Formula & Case & Theory & Remark & Shortest bond length Al-Al [Å] & Longest bond length Al-Al [Å] & Bond length Al-Si (to the adsorbate) [Å] \\
\hline
bare Al(111) & surface Al atom (bonded to 9 Al, and to Si of the adsorbate; 0.1 Å above the adsorbate-free surface's top heavy atom) beside the adsorbed product of the step SiCl4 → SiCl3* + Cl*, coverage 0.91 per nm² & r²SCAN+rVV10 & the product may have lower forms & 2.82 & 2.90 & 2.47 \\